DFT results

formula, space group, method, C33 [GPa], C44 [GPa], Poisson's ratio (Hill), longitudinal sound velocity vl (polycrystalline) [km s⁻¹], S-wave velocity of the polycrystalline material [km s⁻¹], Debye temperature (elastic) [K]
NiFeLaSi2, I-4m2, DFT (PBEsol), 156.1, 106.2, 0.252, 5.963, 3.434, 452.8